{"compound": "Cu₄YP₂", "space_group": "P4₂/mnm", "method": "DFT-PBEsol", "near-Fermi-level density of states (DOS, window half-width ≈ 0.4 eV) [states/eV per atom]": 0.259}
{"compound": "CuFr₂F₆", "space_group": "Fm3̄m", "system": "neutral F self-interstitial (Fᵢ), 36-atom supercell", "method": "DFT-r2SCAN", "remark": "doubtful: the cells may differ in a second way, such as a distortion that only some of them made, so their differences needn't come from the stated change", "near-Fermi-level density of states (DOS, window half-width ≈ 0.4 eV) [states/eV per atom]": 0.321}
{"compound": "Cu2RhSe4", "space_group": "P2/m", "system": "Br substituting for Se (next to 2 Cu and 2 Rh), 1 in 16", "method": "DFT-HSE06", "near-Fermi-level density of states (DOS, window half-width ≈ 0.4 eV) [states/eV per atom]": 0.299}
{"compound": "Nb4NiPt", "space_group": "P4mm", "method": "r2SCAN+rVV10", "near-Fermi-level density of states (DOS, window half-width ≈ 0.4 eV) [states/eV per atom]": 0.827, "energy relative to the composition-weighted average of Nb₂Pt and Nb₂Ni in their P4/nmm forms [meV/atom]": -8.693}
{"compound": "Sr2AuGe3", "space_group": "Fmmm", "method": "DFT-PBEsol", "near-Fermi-level density of states (DOS, window half-width ≈ 0.4 eV) [states/eV per atom]": 0.273}
{"compound": "Al₉Cu₄Pt₂", "space_group": "R3", "system": "neutral Al-site vacancy (V(Al)) (site 4 of 5), 30-atom supercell", "method": "DFT-PBEsol", "near-Fermi-level density of states (DOS, window half-width ≈ 0.4 eV) [states/eV per atom]": 0.211}
{"compound": "Ni₇TaAs₂", "space_group": "I4/mmm", "method": "r2SCAN+rVV10", "near-Fermi-level density of states (DOS, window half-width ≈ 0.4 eV) [states/eV per atom]": 0.651}
{"compound": "AlIn₂As₃", "space_group": "P3̄m1", "method": "DFT-PBEsol", "remark": "doubtful", "near-Fermi-level density of states (DOS, window half-width ≈ 0.4 eV) [states/eV per atom]": 0.452}
{"compound": "AlAgMo₃Nb₃", "space_group": "R3", "method": "rSCAN", "near-Fermi-level density of states (DOS, window half-width ≈ 0.4 eV) [states/eV per atom]": 1.028}
{"compound": "D0c AlPt₃", "system": "Sb substitutional on Pt (Sb(Pt)) (site 1 of 2), 1 out of 24", "method": "r2SCAN+SOC", "near-Fermi-level density of states (DOS, window half-width ≈ 0.4 eV) [states/eV per atom]": 0.378}
{"compound": "HfSe₃", "space_group": "P2₁/m", "system": "Si substitutional on Se (Si(Se)) (site 1 of 3), 2.78% Si-doped", "method": "rVV10", "near-Fermi-level density of states (DOS, window half-width ≈ 0.4 eV) [states/eV per atom]": 0.196}
{"compound": "NiMnN₂", "space_group": "I4̄2d", "method": "r2SCAN+rVV10", "near-Fermi-level density of states (DOS, window half-width ≈ 0.4 eV) [states/eV per atom]": 0.679}
{"compound": "A15 AuTa₃", "system": "Fe substitutional on Au (Fe(Au)), 1 out of 8", "method": "HSE12s", "near-Fermi-level density of states (DOS, window half-width ≈ 0.4 eV) [states/eV per atom]": 0.849}
{"compound": "Zr4GaC2", "space_group": "Cmcm", "system": "neutral Zr vacancy (4-fold site), 42-atom cell", "method": "DFT-HSE06", "near-Fermi-level density of states (DOS, window half-width ≈ 0.4 eV) [states/eV per atom]": 0.381}
{"compound": "Pd₂YLa", "space_group": "P4/mmm", "system": "Ag substitutional on Pd (Ag(Pd)), 1 out of 16", "method": "DFT-PBEsol", "near-Fermi-level density of states (DOS, window half-width ≈ 0.4 eV) [states/eV per atom]": 0.811}
{"compound": "MnPd9Au2", "space_group": "P4/mmm", "method": "DFT (LDA)", "near-Fermi-level density of states (DOS, window half-width ≈ 0.4 eV) [states/eV per atom]": 1.178, "largest local magnetic moment (spin contribution) [μ_B]": 3.772}